First-principles data

| Formula | Space group | Case | Functional | Remark | ω_max(Γ) [cm-1] |
|---|---|---|---|---|---|
| rhombohedral CaZn₂SeO₆ | No. 146 | - | r²SCAN+D3(BJ) | without LO-TO splitting | 728 |
| Hf5BN4 | I4/m | at 1.5 GPa | PBEsol | without LO-TO splitting | 686 |
| Hf2GaBi3 | P-4m2 | -3% biaxial strain in the (001) plane | PBEsol | without LO-TO splitting | 202 |
| tetragonal K₂InH₅ | No. 123 | - | PET-MAD-S 1.6+D3(BJ) (machine-learned potential) | without LO-TO splitting | 1337 |
| tetragonal MgCdZn₂S₄ | No. 121 | -1.5% uniaxial strain along [110] | PBEsol | without LO-TO splitting | 373 |
| monoclinic HfZrNiS₄ | No. 8 | +2% biaxial strain in the (001) plane, other dimensions held | r2SCAN | without LO-TO splitting | 362 |
| trigonal InSnSb | No. 156 | +1.5% uniaxial strain along [0001], other dimensions held | SevenNet-0 (machine-learned potential) | without LO-TO splitting | 102 |
| monoclinic Cd₂Zn₂TeS₃ | No. 8 | - | r2SCAN | without LO-TO splitting | 302 |
| Be3CdTe4 | P-43m | on the lattice of Be3ZnTe4 | r2SCAN | without LO-TO splitting | 503 |
| orthorhombic Ti₃NiPd₂Ge₃ | No. 38 | +4.5% uniaxial strain along [100] | MACE-MPA-0 (machine-learned potential) | without LO-TO splitting | 259 |
| orthorhombic V₂Al | No. 63 | at 9 GPa | PET-OMat-S (machine-learned potential) | without LO-TO splitting | 414 |
| BeZn2Te3 | P3m1 | at 1 GPa | HSE06 | without LO-TO splitting | 481 |